Simulation summary

Compound & Space group & System & Functional & Result & expt. \\
\hline
ordered RbMgP0.5Sb0.5 & P4mm & - & WC & calculated direct band gap 1.160 eV & - \\
Cu2ZnSnSe3Te & Cm & under biaxial strain of -2.4% in the (001) plane & r²SCAN & near-Fermi-level density of states (DOS, window half-width ≈ 0.2 eV) 0.036 states/eV per atom; elastic strain energy 6.591 meV per atom; mean in-plane stress σ∥ (positive = tensile) -1.842 GPa & - \\
ordered Al0.25In0.75P0.75Sb0.25 & Pm & uniaxial strain ε = +1.2% along [100] & r²SCAN & distance from In to its farthest first-shell neighbor 2.793 Å; mean lateral strain ε_lat -0.402 % & - \\
silver gallium diselenide (AgGaSe2) & R-3m & - & rMS-RPBEl & formation energy -0.18 eV per atom & AgGaSe2 (I-42d): formation enthalpy -239.4 kJ/mol (298 K, EMF) \\
Nb2BP & P63/mmc & - & r²SCAN & near-Fermi-level density of states (DOS, window half-width ≈ 0.2 eV) 0.264 states/eV per atom & - \\
InSb2O4Br & P4/mmm & - & r²SCAN & a 3.737 Å; lattice parameter c 9.077 Å; calculated density 6.581 g/cm³; mean distance to the closest neighbouring atom 2.325 Å & - \\
ordered SrSe0.75Te0.25 & I4/mmm & - & GGA-PBEsol & ε(0) 12.3 & - \\
Au4BC & P4/mmm & - & HISS & lowest optical-branch frequency at the BZ center (negative for an imaginary mode) -206.2 cm^-1 & - \\